First-principles data

Compound  Case  Method  Remark  Result
clean amorphous HfO$_{2}$  reaction Mo(CO)6 → Mo(CO)5* + CO, 1.19 nm² cell  rev-vdW-DF2//r²SCAN+rVV10  this method missed its lab check on desorption; one patch of a glass that a learned potential made  desorption energy of the gaseous product 0.17 eV
clean W(110) surface  reaction WOCl4 → WOCl3* + Cl* at a full inhibitor layer of butanethiol (bound by BuSH → C4H9S* + ½ H2; 6.1 per nm²), 1.48 nm² cell  rev-vdW-DF2//r²SCAN+rVV10  not checked against measurements; the inhibitors move aside, over an unknown barrier; the top may be a constrained point on the way into the layer; the top of the way in, as none of the reaction's own was located  transition-state energy (relative to the separated reactants) 2.67 eV
TiN(100) (clean surface)  reaction Ru(EtCp)2 → C14H17Ru* + H* (by C-H scission, on the surface's metal atoms; Ru(EtCp)2 = bis(ethylcyclopentadienyl)ruthenium) at a full inhibitor layer of benzaldehyde (bound by benzaldehyde → benzaldehyde*; 2.2 per nm²), less one molecule per cell,, 1.78 nm² cell  r²SCAN+rVV10  not checked against measurements; its electronic state is in doubt; other bonds change too  reaction energy (from the separated reactants to the adsorbed products) -0.60 eV
non-crystalline SiO$_{2}$ with 4.1 surface OH groups per square nanometer  MoCl5 adsorbed on a full inhibitor layer of benzoic acid (bound by PhCOOH + OH* → C7H5O2* + H2O; 3.4 per nm²), less one molecule per cell,, 1.45 nm² cell, gas at 10 Pa  transition-state theory on optB88-vdW//r²SCAN+rVV10  not checked against measurements; one patch of a glass that a learned potential made; the slab has a lower form; with estimated vibrations  log10 of the equilibrium fractional coverage by the intact molecule, ignoring reactions (400 °C) -3.4